Computed values

Formula	Symmetry	experimental value	Functional	Computed bandgap [eV]
calcium magnesium telluride CaMg₄Te₅	I4̄	-	HSE06 hybrid DFT	3.42
Sc₂ZnGeO₆	P2₁/c	-	r²SCAN+U	3.24
sodium tetrahydridogallate	Cmcm	-	HSE06 hybrid DFT	5.93
lanthanum manganese antimonide LaMn₄Sb₁₂	Im3̄	-	r2SCAN meta-GGA	0.00
Nb2Rh2B3	P63/mmc	-	r2SCAN meta-GGA	0.00
potassium niobium bromide K₂Nb₃Br₉	C2/m	-	HSEsol	1.58
B₅C₂	P2₁/c	-	HSE06 hybrid DFT	4.09
aluminium trifluoride	Fd3̄m	AlF3 (R-3c): band gap = 11.0 eV (approximate value)	DD-r²SCANH	15.55